Computed values

PBEsol predicts that YbAg2 [Imma] has a full-QHA α_V/3 at 300 K (PBEsol) of 17.3 ×10⁻⁶ K⁻¹, a degree of compensation of positive thermal expansion by NTE modes at T = 300 K, calculated with PBEsol of 6 % and a squared average CLTE at 300 K multiplied by the bulk modulus at 0 K (DFT-PBEsol) of 15.7 J/(m³ K²). PBEsol, fully quasi-harmonic predicts that SrEuTi2O5 [P4/mmm] has a full-QHA α_V/3 at 300 K (PBEsol) of 12.2 ×10⁻⁶ K⁻¹. PBEsol gives HoAg2Al [Fm-3m] a full-QHA α_V/3 at 300 K (PBEsol) of 20.2 ×10⁻⁶ K⁻¹, a degree of compensation of positive thermal expansion by NTE modes at T = 300 K, calculated with PBEsol of 0.0 % and a mismatch in average coefficient of linear thermal expansion (CLTE) at 300 K against a reference of 21 × 10⁻⁶/K (PBEsol) of 3.5 ×10⁻⁶ K⁻¹. PBEsol, fully quasi-harmonic gives NiMnN [P4/mmm] a full-QHA α_V/3 at 300 K (PBEsol) of 6.8 ×10⁻⁶ K⁻¹. PBEsol predicts that DyMg4CuAg4 [P4mm] has a full-QHA α_V/3 at 300 K (PBEsol) of 23.3 ×10⁻⁶ K⁻¹, a degree of compensation of positive thermal expansion by NTE modes at T = 300 K, calculated with PBEsol of 0.0 % and a mismatch in average coefficient of linear thermal expansion (CLTE) at 300 K against a reference of 21 × 10⁻⁶/K (PBEsol) of 0.5 ×10⁻⁶ K⁻¹. PBEsol, fully quasi-harmonic gives CaScTcH6 [F-43m] a full-QHA α_V/3 at 300 K (PBEsol) of 30.4 ×10⁻⁶ K⁻¹. PBEsol predicts that TbLuW2C3 [Cm] has a full-QHA α_V/3 at 300 K (PBEsol) of 5.3 ×10⁻⁶ K⁻¹, a degree of compensation of positive thermal expansion by NTE modes at T = 300 K, calculated with PBEsol of 0.0 % and a magnitude of the average linear CTE at 300 K from PBEsol of 5.2 ×10⁻⁶ K⁻¹. PBEsol predicts that Li5Pt6P6 [Im-3m] has a full-QHA α_V/3 at 300 K (PBEsol) of 12.8 ×10⁻⁶ K⁻¹ and a degree of compensation of positive thermal expansion by NTE modes at T = 300 K, calculated with PBEsol of 0.0 %. PBEsol gives Yb2Hg [Pnma] a full-QHA α_V/3 at 300 K (PBEsol) of 20.7 ×10⁻⁶ K⁻¹, a degree of compensation of positive thermal expansion by NTE modes at T = 300 K, calculated with PBEsol of 2 % and an isentropic temperature-pressure coefficient (PBEsol, 300 K) of 10.5 K/GPa.